DFT results

Crystal; Symmetry; Case; Method; Remark; Result
TaPdCu; P6̄m2; -; EAM (force field); -; "elastic constant C44 24.46 GPa; Poisson's ratio (Hill average) 0.381; longitudinal speed of sound in a polycrystal 4.090 km/s; transverse speed of sound in a polycrystal 1.792 km/s; elastic Debye temperature 242.4 K"
Ti₅C₂N₃; P6̄m2; -; r2SCAN meta-GGA; -; density of states within about 0.2 eV of the Fermi level 0.707 states/eV per atom
CsAcSe₂; P6₃/mmc; -; r2SCAN meta-GGA; -; "density 5.522 g/cm³; mean distance to the nearest neighbour 3.280 Å; lattice constant a 4.621 Å; lattice constant c 16.84 Å; mean distance from the Se site to its 3 nearest neighbours 3.143 Å"
SrAuSb; P6̄m2; -0.8% uniaxial deformation along [112̄0]; HSE06 hybrid DFT; -; computed band gap 0.0 eV
TiFeNiAl; F4̄3m; +3% (001) biaxial strain; HSE06 hybrid DFT; doubtful; "density of states within about 0.2 eV of the Fermi level 0.242 states/eV per atom; spin polarisation near the Fermi level 82.87 %; largest spin moment on one atom 1.744 μB"
BaSrBiTaO6; Cm; -; r²SCAN+rVV10; -; computed smallest direct gap 2.944 eV
NaK₂I₃; C2/m; -; DFT (PBEsol); -; "lattice constant a 8.300 Å; lattice constant b 4.793 Å; lattice constant c 11.88 Å; density 3.387 g/cm³; mean distance to the nearest neighbour 3.368 Å; mean distance from Na to its 6 nearest neighbours 3.265 Å"
MgHgZn₂S₄; I4̄2m; -; DFT (PBEsol); -; mean electron mass 0.17 electron masses